N on O's site near the interface of SiO2 on Si3N4, 0.3 Å into the amorphous Si3N4 from interface 2, at a site bonded to 2 Si; hybrid DFT (HSE06) (remark: one site in one model; this method missed its lab check); vertical charge transition level above the VBM of amorphous Si3N4 (charge 0 → -1) 2.61 eV; structural relaxation energy after vertical charging, q = 0 to q = -1 1.14 eV; vertical charge transition level above the VBM of amorphous Si3N4 (charge -1 → 0) 0.41 eV; structural relaxation energy after vertical charging, q = -1 to q = 0 1.06 eV; mass-weighted distortion ΔQ (0/-1) 1.6 amu^½ Å